Simulation summary

Calculations on Co on the Si sublattice at the (101) twin in C54 TiSi2 (1.24 solute atoms per nm², with a the shortest axis and c the longest) with RPBE (remark: not checked against measurements) yield a minimum E_seg with respect to an equivalent bulk TiSi2 site (negative if bound) of -0.93 eV.

With PBEsol on r2SCAN geometries, we obtain for In incorporated on the Rh sublattice (InRh) in AlRh [Pm-3m, #221] (rich limits set by the pure elements or spontaneous vacancies, ignoring other compounds) (remark: not checked against measurements; may not be converged with the cell's size) a defect formation energy of dissolved In, Rh-rich chemical potentials, bulk In reference of 4.31 eV and a defect formation energy of dissolved In, Al-rich chemical potentials, bulk In reference of 2.37 eV.

With rev-vdW-DF2, we obtain for dmap adsorbed on Al-terminated θ-CuAl2(001) precovered with 10.9 O per nm² (1.83 nm² cell, dmap: 1-dimethylamino-2-propoxide) (remark: this method missed its lab check on clean surfaces; the surface itself rearranges; the layer has a lower arrangement that the search missed) a formation energy w.r.t. CH4(g) + H2O(g) + NH3(g) + H2(g) of 1.59 eV.

With r2SCAN+rVV10 on rescaled r2SCAN geometries, we obtain for Br migration by the interstitial mechanism in Ti2N [P42/mnm] (remark: not checked against measurements; the small cell strains the saddle, raising its energy) a 3D migration energy barrier E_m without zero-point correction of 2.44 eV and a migration energy E_m for three-dimensional diffusion including r2SCAN ZPE of 2.43 eV.

Calculations on an O atom (bonded to 2 Ga and 1 Zn; 3.31 Å from the defect) at interstitial H (charge +1; as a hydroxyl; nearest metals In at 2.6 Å, In at 2.6 Å, In at 2.6 Å, Zn at 2.7 Å and Zn at 3.0 Å) in a-InGaZnO4 model prepared by cooling at 3 K/ps with LAK on r2SCAN geometries (remark: such values missed their lab check; a learned potential made the glass) yield a C_Q (e²qQ/h) of ¹⁷O of 4.82 MHz.

With PBEsol ΔSCF on HSE06 geometries, we obtain for a Ga atom (bonded to 4 O at 1.83 to 1.94 Å; 2.8 Å from the defect's centre; 4.4 Å into the amorphous InGaZn4O7 from the interface) at an O vacancy (charge +2; 2.7 Å into the amorphous InGaZn4O7 from the interface) in a stack of a-HfO2/a-InGaZn4O7 stack (remark: atoms' shifts narrowly missed their lab check; one small model of the interface; includes a wider rearrangement of the stack) a Ga 2p binding energy shift relative to the average inside the defect-free amorphous InGaZn4O7 of 0.15 eV, an initial-state part of ΔE_B(Ga 2p) w.r.t. the mean E_B of interior sites in amorphous InGaZn4O7 with the defect absent of 0.23 eV and a final-state contribution to the Ga 2p core-level shift relative to the mean line inside defect-free amorphous InGaZn4O7 of -0.08 eV.

Calculations on the reaction of Si(OSiH3)2(OH)–OH (model compound for SiO2) with H3PO4 and the H3O⁺ ion that cleaves the Si–O linkage in water (3 further explicit waters, etchant at 1 mol/L, its parts already together, associative path) with ωB97M-V/SMD//B3LYP-D4 (remark: this method missed its lab check; the change with temperature is unreliable) yield a maximum Gibbs energy rise from the reactants or any minimum to a later transition state at 80 °C of 80.5 kJ mol⁻¹, a common logarithm of the transition-state theory (TST) rate per bond per second with 1 molar pre-associated etchant at 80 °C of 1.0, a maximum Gibbs energy rise from the reactants or any minimum to a later transition state at 160 °C of 97.5 kJ mol⁻¹ and a common logarithm of the transition-state theory (TST) rate per bond per second with 1 molar pre-associated etchant at 160 °C of 1.2.

Calculations on adsorbed OH on bare amorphous Al2O3 (coverage 0.90 per nm², intact) with ωB97M-V//r2SCAN+rVV10 (remark: not checked against measurements; one small patch, and a learned potential made the glass; a bond of the surface opens) yield an E_ad (negative values indicate attraction to the surface) of -1.92 eV.

With r2SCAN on HSE06 geometries, we obtain for Ca incorporated on the Ga sublattice paired with Zn incorporated on the Ga sublattice (CaGa–ZnGa) in GaN (charge -1, spin 1/2, about Cs symmetry, nucleus: Ga with 4 N at 1.92 to 1.94 Å, 1.92 Å from the atom with the most spin, mean of 2 alike) a ⁶⁹Ga quadrupolar coupling constant C_Q of 9.55 MHz and a local spin population from Voronoi analysis of -0.007 electrons.

Calculations on amorphous Ta40W35Si25 with one Ta atom replaced by La (mean over sites) with PBEsol on r2SCAN geometries (remark: not checked against measurements; a learned potential made the glass; only 1 site gave a value; sites were chosen for an easy hop of the host's atom) yield a vacancy binding energy, E_b, with a neighbouring Ta vacancy (positive if attractive) of 1.74 eV.

Calculations on an N atom (in C6H17HfN2S; bonded to 2 C and Hf; one of 2 alike) of the adsorbed product of the step O-Hf(NEtMe)3* + H2S → O-Hf(NEtMe)2(SH)* + HNEtMe (earlier: Hf(NEtMe)4 binds at O-H and loses NEtMe as HNEtMe) on α-cristobalite SiO2(101) with 4.9 single silanols per nm² (coverage 0.61 per nm²) with r2SCAN ΔSCF on r2SCAN+rVV10 geometries (remark: its lab check passed, but had no case like this; the product may have lower forms) yield a N 1s BE (vs. E_vac of the adsorbate-free surface, one-point calibration to experiment) of 402.76 eV.

Calculations on interstitial H in zinc-blende ZnS [F-43m] (net spin 0 μB at charge +1 and 1 μB at charge 0) with r2SCAN meta-GGA (remark: a lower electronic state was found; one charge is never the lowest (negative U); one vibration describes it poorly; such barriers missed their lab check, and real ones can be far lower) yield a classical hole capture barrier at charge 0 from the configuration coordinate diagram of 0.19 eV.